DFT results

With transition-state theory on PBEsol with r2SCAN+rVV10's prefactor, we obtain for a single Ru adatom on Cu(111) with 0.25 ML Ga substituted into the top layer (remark: not checked against measurements; the added element's arrangement is assumed; the prefactor is assumed, and may be tenfold off) a surface exchange rate per path for the adatom at 25 °C of 110 s⁻¹, a surface exchange rate per path for the adatom at 100 °C of 13000 s⁻¹, a surface exchange rate per path for the adatom at 250 °C of 2.9e+06 s⁻¹ and a surface exchange rate per path for the adatom at 400 °C of 5.8e+07 s⁻¹.